Calculated properties

At the DFT (r2SCAN) level, Sr2AtO6H in P1 shows a zz component of the At electric-field-gradient tensor in its principal axis system of 21.1 ×10²¹ V/m², a ηQ(At) of 0.43, a zz component of the H electric-field-gradient tensor in its principal axis system of 3.61 ×10²¹ V/m², a ηQ(H) of 0.04, a H NQCC (absolute value) of 0.249 MHz and a highest H NQR frequency of 0.189 MHz.
At the DFT (r2SCAN) level, Sr2Mg in I4/mmm shows a zz component of the Sr electric-field-gradient tensor in its principal axis system of -0.13 ×10²¹ V/m², a ηQ(Sr) of 0.00, a Sr NQCC (absolute value) of 0.960 MHz, a highest Sr NQR frequency of 0.160 MHz, a zz component of the Mg electric-field-gradient tensor in its principal axis system of 0.18 ×10²¹ V/m² and a ηQ(Mg) of 0.00.
According to DFT (r2SCAN), ZrCuP in P-6m2 has a zz component of the Zr electric-field-gradient tensor in its principal axis system of 1.11 ×10²¹ V/m², a ηQ(Zr) of 0.00, a Zr NQCC (absolute value) of 4.74 MHz, a highest Zr NQR frequency of 1.42 MHz, a zz component of the Cu electric-field-gradient tensor in its principal axis system of -2.21 ×10²¹ V/m² and a ηQ(Cu) of 0.00.
According to DFT (r2SCAN), Rb3K(CO3)2 in P-3m1 has a zz component of the K electric-field-gradient tensor in its principal axis system of 0.54 ×10²¹ V/m², a ηQ(K) of 0.00, a K NQCC (absolute value) of 0.783 MHz, a highest K NQR frequency of 0.392 MHz, a zz component of the C electric-field-gradient tensor in its principal axis system of 3.09 ×10²¹ V/m² and a ηQ(C) of 0.00.
At the DFT (r2SCAN) level, ZrRhPdZn in I-4m2 shows a zz component of the Zr electric-field-gradient tensor in its principal axis system of -1.37 ×10²¹ V/m², a ηQ(Zr) of 0.00, a Zr NQCC (absolute value) of 5.81 MHz, a highest Zr NQR frequency of 1.74 MHz, a zz component of the Rh electric-field-gradient tensor in its principal axis system of 1.98 ×10²¹ V/m² and a ηQ(Rh) of 0.00.
At the DFT (r2SCAN) level, BaAgIn2Ge in Imm2 shows a zz component of the Ge electric-field-gradient tensor in its principal axis system of 4.54 ×10²¹ V/m², a ηQ(Ge) of 0.98, a Ge NQCC (absolute value) of 21.5 MHz and a highest Ge NQR frequency of 3.29 MHz.
At the r2SCAN+rVV10 level, Cs2PdI6 in Fm-3m shows a zz component of the Cs electric-field-gradient tensor in its principal axis system of 0.00 ×10²¹ V/m², a zz component of the Pd electric-field-gradient tensor in its principal axis system of 0.00 ×10²¹ V/m², a zz component of the I electric-field-gradient tensor in its principal axis system of 78.8 ×10²¹ V/m², a ηQ(I) of 0.00, an I NQCC (absolute value) of 1312 MHz and a highest I NQR frequency of 394 MHz.
At the DFT (r2SCAN) level, YPdAl3 in Pnma shows a zz component of the Y electric-field-gradient tensor in its principal axis system of 4.24 ×10²¹ V/m², a ηQ(Y) of 0.77, a zz component of the Pd electric-field-gradient tensor in its principal axis system of 2.10 ×10²¹ V/m², a ηQ(Pd) of 0.77, a Pd NQCC (absolute value) of 33.5 MHz and a highest Pd NQR frequency of 9.22 MHz.
According to DFT (r2SCAN), Sc5HfCu6 in Cmmm has a zz component of the Hf electric-field-gradient tensor in its principal axis system of 1.11 ×10²¹ V/m², a ηQ(Hf) of 0.97, a Hf NQCC (absolute value) of 90.3 MHz and a highest Hf NQR frequency of 17.4 MHz.
At the DFT (r2SCAN) level, Rb2HgF5 in C2/c shows a zz component of the Rb electric-field-gradient tensor in its principal axis system of 3.71 ×10²¹ V/m², a ηQ(Rb) of 0.72, a Rb NQCC (absolute value) of 12.0 MHz and a highest Rb NQR frequency of 6.48 MHz.
According to r2SCAN+rVV10, CsSi3As3 in Pbam has a zz component of the Cs electric-field-gradient tensor in its principal axis system of -8.60 ×10²¹ V/m², a ηQ(Cs) of 0.71, a Cs NQCC (absolute value) of 0.714 MHz and a highest Cs NQR frequency of 0.145 MHz.
At the DFT (r2SCAN) level, Na2Lu2B2TeO10 in P21/c shows a zz component of the Na electric-field-gradient tensor in its principal axis system of -1.04 ×10²¹ V/m², a ηQ(Na) of 0.26, a Na NQCC (absolute value) of 2.62 MHz, a highest Na NQR frequency of 1.33 MHz, a zz component of the Lu electric-field-gradient tensor in its principal axis system of -9.68 ×10²¹ V/m² and a ηQ(Lu) of 0.47.
According to r2SCAN+rVV10, La3Au3Sb4 in I-43d has a zz component of the La electric-field-gradient tensor in its principal axis system of 4.41 ×10²¹ V/m², a ηQ(La) of 0.00, a La NQCC (absolute value) of 22.0 MHz, a highest La NQR frequency of 4.71 MHz, a zz component of the Sb electric-field-gradient tensor in its principal axis system of -25.2 ×10²¹ V/m² and a ηQ(Sb) of 0.00.
At the DFT (r2SCAN) level, La2MgAu4Ga3 in P-4m2 shows a zz component of the La electric-field-gradient tensor in its principal axis system of 6.10 ×10²¹ V/m², a ηQ(La) of 0.14, a La NQCC (absolute value) of 30.4 MHz, a highest La NQR frequency of 6.50 MHz, a zz component of the Mg electric-field-gradient tensor in its principal axis system of 0.04 ×10²¹ V/m² and a ηQ(Mg) of 0.00.
At the DFT (r2SCAN) level, BaCu2P4 in Fddd shows a zz component of the Ba electric-field-gradient tensor in its principal axis system of 9.94 ×10²¹ V/m², a ηQ(Ba) of 0.14, a Ba NQCC (absolute value) of 56.7 MHz, a highest Ba NQR frequency of 28.5 MHz, a zz component of the Cu electric-field-gradient tensor in its principal axis system of 1.54 ×10²¹ V/m² and a ηQ(Cu) of 0.48.
According to DFT (r2SCAN), Pd5Ge2 in C2/c has a zz component of the Ge electric-field-gradient tensor in its principal axis system of -5.81 ×10²¹ V/m², a ηQ(Ge) of 0.47, a Ge NQCC (absolute value) of 27.6 MHz and a highest Ge NQR frequency of 4.51 MHz.
At the DFT (r2SCAN) level, Rb2AgGaF6 in Fm-3m shows a zz component of the Rb electric-field-gradient tensor in its principal axis system of 0.00 ×10²¹ V/m², a zz component of the Ag electric-field-gradient tensor in its principal axis system of 0.00 ×10²¹ V/m², a zz component of the Ga electric-field-gradient tensor in its principal axis system of 0.00 ×10²¹ V/m², a zz component of the F electric-field-gradient tensor in its principal axis system of 10.1 ×10²¹ V/m² and a ηQ(F) of 0.00.
At the DFT (r2SCAN) level, KAgPd2F8 in P2/m shows a zz component of the K electric-field-gradient tensor in its principal axis system of -1.24 ×10²¹ V/m², a ηQ(K) of 0.77, a K NQCC (absolute value) of 1.80 MHz, a highest K NQR frequency of 0.987 MHz, a zz component of the Ag electric-field-gradient tensor in its principal axis system of 5.47 ×10²¹ V/m² and a ηQ(Ag) of 0.91.
According to DFT (r2SCAN), NiPdAl2 in P4/mmm has a zz component of the Ni electric-field-gradient tensor in its principal axis system of 0.24 ×10²¹ V/m², a ηQ(Ni) of 0.00, a Ni NQCC (absolute value) of 0.954 MHz, a highest Ni NQR frequency of 0.477 MHz, a zz component of the Pd electric-field-gradient tensor in its principal axis system of 0.72 ×10²¹ V/m² and a ηQ(Pd) of 0.00.
At the DFT (r2SCAN) level, Ti2Mn2Ir2AlSi in P-4m2 shows a zz component of the Mn electric-field-gradient tensor in its principal axis system of 6.34 ×10²¹ V/m², a ηQ(Mn) of 0.18, a Mn NQCC (absolute value) of 50.6 MHz, a highest Mn NQR frequency of 15.1 MHz, a zz component of the Al electric-field-gradient tensor in its principal axis system of 0.20 ×10²¹ V/m² and a ηQ(Al) of 0.83.
According to DFT (r2SCAN), LaRhTiO6 in C2 has a zz component of the Rh electric-field-gradient tensor in its principal axis system of 9.11 ×10²¹ V/m², a ηQ(Rh) of 0.09, a zz component of the Ti electric-field-gradient tensor in its principal axis system of 3.96 ×10²¹ V/m², a ηQ(Ti) of 0.53, a Ti NQCC (absolute value) of 23.7 MHz and a highest Ti NQR frequency of 4.93 MHz.
At the DFT (r2SCAN) level, GaCr2V2S8 in Imm2 shows a zz component of the Ga electric-field-gradient tensor in its principal axis system of 0.27 ×10²¹ V/m², a ηQ(Ga) of 0.57, a Ga NQCC (absolute value) of 1.10 MHz, a highest Ga NQR frequency of 0.579 MHz, a zz component of the Cr electric-field-gradient tensor in its principal axis system of 1.39 ×10²¹ V/m² and a ηQ(Cr) of 0.44.
According to r2SCAN+U, VSbO2Cl in P21/m has a zz component of the V electric-field-gradient tensor in its principal axis system of 4.65 ×10²¹ V/m², a ηQ(V) of 0.49, a V NQCC (absolute value) of 5.85 MHz, a highest V NQR frequency of 1.22 MHz, a zz component of the Sb electric-field-gradient tensor in its principal axis system of -33.6 ×10²¹ V/m² and a ηQ(Sb) of 0.65.
At the DFT (r2SCAN) level, AlSnO3 in P-31m shows a zz component of the O electric-field-gradient tensor in its principal axis system of 8.83 ×10²¹ V/m², a ηQ(O) of 0.46, an O NQCC (absolute value) of 5.46 MHz and a highest O NQR frequency of 1.58 MHz.
According to DFT (r2SCAN), Sc4RuZn3 in P4/mmm has a zz component of the Ru electric-field-gradient tensor in its principal axis system of 5.39 ×10²¹ V/m², a ηQ(Ru) of 0.00, a Ru NQCC (absolute value) of 60.0 MHz and a highest Ru NQR frequency of 18.0 MHz.
According to DFT (r2SCAN), CaMg2AgAu4 in R-3m has a zz component of the Ca electric-field-gradient tensor in its principal axis system of -0.66 ×10²¹ V/m², a ηQ(Ca) of 0.00, a Ca NQCC (absolute value) of 0.650 MHz, a highest Ca NQR frequency of 0.139 MHz, a zz component of the Mg electric-field-gradient tensor in its principal axis system of 1.57 ×10²¹ V/m² and a ηQ(Mg) of 0.00.
According to DFT (r2SCAN), Y2ScGaO in P4/mmm has a zz component of the Ga electric-field-gradient tensor in its principal axis system of -2.93 ×10²¹ V/m², a ηQ(Ga) of 0.00, a Ga NQCC (absolute value) of 12.1 MHz, a highest Ga NQR frequency of 6.06 MHz, a zz component of the O electric-field-gradient tensor in its principal axis system of -0.80 ×10²¹ V/m² and a ηQ(O) of 0.00.
At the DFT (r2SCAN) level, Ca2Pt3InGe4 in P-4m2 shows a zz component of the Ca electric-field-gradient tensor in its principal axis system of 1.31 ×10²¹ V/m², a ηQ(Ca) of 0.28, a Ca NQCC (absolute value) of 1.29 MHz, a highest Ca NQR frequency of 0.275 MHz, a zz component of the In electric-field-gradient tensor in its principal axis system of -5.97 ×10²¹ V/m² and a ηQ(In) of 0.00.
According to DFT (r2SCAN), MoMn4Al in F-43m has a zz component of the Mo electric-field-gradient tensor in its principal axis system of 2.02 ×10²¹ V/m², a ηQ(Mo) of 0.14, a Mo NQCC (absolute value) of 1.07 MHz, a highest Mo NQR frequency of 0.320 MHz, a zz component of the Mn electric-field-gradient tensor in its principal axis system of -2.62 ×10²¹ V/m² and a ηQ(Mn) of 0.50.
According to DFT (r2SCAN), HfRhPdZn in I-4m2 has a zz component of the Pd electric-field-gradient tensor in its principal axis system of 3.83 ×10²¹ V/m², a ηQ(Pd) of 0.00, a Pd NQCC (absolute value) of 61.2 MHz, a highest Pd NQR frequency of 18.4 MHz, a zz component of the Zn electric-field-gradient tensor in its principal axis system of -1.70 ×10²¹ V/m² and a ηQ(Zn) of 0.00.
According to DFT (r2SCAN), Hf6ZnGa2 in P-62m has a zz component of the Zn electric-field-gradient tensor in its principal axis system of 4.15 ×10²¹ V/m², a ηQ(Zn) of 0.00, a Zn NQCC (absolute value) of 12.2 MHz, a highest Zn NQR frequency of 3.67 MHz, a zz component of the Ga electric-field-gradient tensor in its principal axis system of 9.53 ×10²¹ V/m² and a ηQ(Ga) of 0.00.
At the r2SCAN+rVV10 level, RbTlGa2Cl8 in R-3 shows a zz component of the Rb electric-field-gradient tensor in its principal axis system of 0.91 ×10²¹ V/m², a ηQ(Rb) of 0.00, a Rb NQCC (absolute value) of 2.94 MHz, a highest Rb NQR frequency of 1.47 MHz, a zz component of the Tl electric-field-gradient tensor in its principal axis system of -8.73 ×10²¹ V/m² and a ηQ(Tl) of 0.00.